{"formula": "TaPdSi", "sg": "Pnma", "xc": "PBEsol+DMFT", "largest screened d-shell local moment in the paramagnetic phase [Bohr magnetons]": 0.030, "largest equal-time local magnetic moment of any d shell [Bohr magnetons]": 0.798, "effective mass enhancement": 1.009}
{"formula": "RuPtAgAl3", "sg": "Amm2", "xc": "BLYP", "mean density of states in a window of roughly ±0.2 eV centred on E_F [states/eV per atom]": 0.503}